{"formula": "Ta3Nb2CrC6", "sg": "P3m1", "case": "neutral Ta-on-Nb antisite (site 2 of 2), 48-atom cell, from the pure elements", "xc": "DFT-HSE06", "remark": "doubtful: it includes the strain energy of another functional's geometry", "formation energy E_f [eV]": -0.12}
{"formula": "In7GaSe5S3", "sg": "P3m1, trigonal", "case": "V_Se[0] defect (site 2 of 5), 48-atom cell, from the pure elements", "xc": "rVV10", "formation energy E_f [eV]": 1.91}
{"formula": "MnGa2S3Te", "sg": "P1, triclinic", "case": "Ga_Te[0] defect, 35-atom cell, from the pure elements", "xc": "SOGGA", "remark": "doubtful: it includes the strain energy of another functional's geometry", "formation energy E_f [eV]": 1.81}
{"formula": "ordered HfGa0.5Al1.5", "sg": "R-3m, rhombohedral", "case": "Al_Ga[0] defect, 24-atom cell, from the pure elements", "xc": "rev-vdW-DF2", "remark": "doubtful: it includes the strain energy of another functional's geometry", "formation energy E_f [eV]": -0.02}
{"formula": "TiTa2NbC4", "sg": "P4/mmm", "case": "neutral Nb-on-Ta antisite, 32-atom cell, from the pure elements", "xc": "PET-MAD-S 1.6 (machine-learned potential)", "formation energy E_f [eV]": 0.10}
{"formula": "Mg2ScCu", "sg": "P4mm, tetragonal", "case": "Cu_Sc[0] defect, 32-atom cell, from the pure elements", "xc": "SevenNet-0 (machine-learned potential)", "formation energy E_f [eV]": 0.82}
{"formula": "Zr4Co7Ge3Si3", "sg": "R3m, rhombohedral", "case": "V_Co[0] defect (6-fold site), 34-atom cell, from the pure elements", "xc": "DFT-PBEsol", "formation energy E_f [eV]": 2.83}
{"formula": "WMo8", "sg": "I4/mmm, tetragonal", "case": "V_Mo[0] defect (next to 8 Mo), 27-atom cell, W-rich", "xc": "BEEF-vdW", "remark": "doubtful: it includes the strain energy of another functional's geometry", "formation energy E_f [eV]": 2.96}
{"formula": "Sr2H2BrI", "sg": "P4mm, tetragonal", "case": "I_Br[0] defect, 24-atom cell, from the pure elements", "xc": "PET-OMat-S+D3(BJ) (machine-learned potential)", "formation energy E_f [eV]": 0.68}
{"formula": "Mg3Cd2HgS6", "sg": "Cm", "case": "neutral Mg vacancy (site 1 of 3), 36-atom cell, from the pure elements", "xc": "DFT-HSE06", "remark": "doubtful: it includes the strain energy of another functional's geometry", "formation energy E_f [eV]": 6.92}
{"formula": "ordered Zr0.25Ti0.75Au", "sg": "P4mm, tetragonal", "case": "V_Ti[0] defect (next to 6 Au, 6 Ti and 2 Zr), 32-atom cell, from the pure elements", "xc": "DFT-HSE06", "remark": "doubtful: it includes the strain energy of another functional's geometry", "formation energy E_f [eV]": 3.07}
{"formula": "Mg6Bi2N", "sg": "Fm-3m, cubic", "case": "Mg_Bi[0] defect, 36-atom cell, from the pure elements", "xc": "WC", "remark": "doubtful: it includes the strain energy of another functional's geometry", "formation energy E_f [eV]": 0.91}
{"formula": "GaAl6P2As5", "sg": "Imm2, orthorhombic", "case": "V_Al[0] defect (site 1 of 6), 28-atom cell, from the pure elements", "xc": "MACE-MPA-0 (machine-learned potential)", "remark": "doubtful: the cell, or its vacuum, may be too small for this result", "formation energy E_f [eV]": 3.29}
{"formula": "Mn2Fe5Ni3", "sg": "P2/m, monoclinic", "case": "V_Ni[0] defect (next to 8 Fe and 4 Ni), 40-atom cell, from the pure elements", "xc": "DFT-r2SCAN", "formation energy E_f [eV]": 1.96}
{"formula": "YPt2B2C", "sg": "I4/mmm, tetragonal", "case": "V_C[0] defect, 30-atom cell, from the pure elements", "xc": "DFT-PBEsol", "formation energy E_f [eV]": 1.15}
{"formula": "Ta6VFe", "sg": "I4/mmm", "case": "neutral Fe vacancy, 32-atom cell, from the pure elements", "xc": "r²SCAN+rVV10", "remark": "doubtful: it includes the strain energy of another functional's geometry", "formation energy E_f [eV]": 3.01}